Within r2SCAN+D3(BJ), trigonal S3 Se2 Sn3 Te1 in P3m1, No. 156 (under biaxial strain of -0.8% in the (0001) plane) is found to have a volume of 25.3 Å³/atom.

orthorhombic ordered MgTe0.2Se0.8 in Immm, No. 71 was studied in GW (G0W0@r2SCAN), where its calculated band gap equals 2.06 eV.

FeCo6Ni2 in Immm was studied in r²SCAN, where its lattice constant b equals 7.338 Å, its lattice constant c equals 10.85 Å and its density equals 8.970 g/cm³.

tetragonal Co4 Cu4 Pd4 Pt1 in I4/m, No. 87 was studied in PET-OMat-S (machine-learned potential), where its elastic constant C44 equals 86.49 GPa, its Poisson's ratio (Hill average) equals 0.342, its longitudinal speed of sound in a polycrystal equals 4.739 km/s, its transverse speed of sound in a polycrystal equals 2.324 km/s and its elastic Debye temperature equals 329.4 K.